First-principles data

## bare Pd(111), surface Pd atom (bonded to 9 Pd, and to Mo of the adsorbate; level with the adsorbate-free surface's top heavy atom; one of 2 alike) beside the adsorbed product of the step MoCl5 → MoCl4* + Cl*, coverage 0.95 per nm²
PBEsol ΔSCF on r2SCAN+rVV10 geometries results
remark: its lab check passed, but had no case like this; may be in another magnetic state; the product may have lower forms
BE(Pd 3d5/2) relative to the Fermi edge with single-line experimental calibration: 334.79 eV
Pd 3d5/2 BE shift from the substrate signal: -0.29 eV